Task: estimate the SevenNet-l3i5 (machine-learned potential) result for ZrNi2SiGe in I4mm (1 + 1 superlattice).
Answer: formation energy -0.71 eV/atom

Q: What does r²SCAN give for a two-dimensional crystal of GeP (germanium monophosphide) (bilayer, parallel stacking, P over P)?
A: The ionization potential is 5.70 eV.

Q: What does LDA give for IrFe2Co2Ni in P21 (superlattice with 2/2 periodicity)?
A: The density of states N(E) averaged over approximately EF ± 0.4 eV is 1.510 states/eV per atom, the DOS spin polarization near EF is -2.03 % and the largest atomic spin magnetic moment is 2.198 Bohr magnetons.

Task: estimate the rMS-RPBEl result for HfTiGe4 in Amm2.
Answer: density of states N(E) averaged over approximately EF ± 0.4 eV 0.347 states/eV per atom